Simulation summary

Nb4CuTe8 (space group No. 216), keeping the V4CuTe8 lattice by PET-OMat-S (machine-learned potential) → polycrystalline longitudinal sound velocity 3.598 km s⁻¹, transverse wave speed c_T in a polycrystalline solid 1.423 km s⁻¹, θ_D from the mean sound velocity 163.6 K